| Crystal | Case | Method | Remark | Al 2p3/2 relative binding energy (substrate line set to zero) [eV] |
|---|---|---|---|---|
| amorphous Al2O3 with 7.2 F per nm² | surface Al atom (bonded to F and 4 O, and to N of the adsorbate; 1.6 Å below the adsorbate-free surface's top heavy atom) beside intact adsorbed trisilylamine, coverage 0.90 per nm² | PBEsol ΔSCF on r2SCAN+rVV10 geometries | its lab check passed, but had no case like this; one small patch, and a learned potential made the glass; the surface is metastable, as it has a lower form | 0.49 |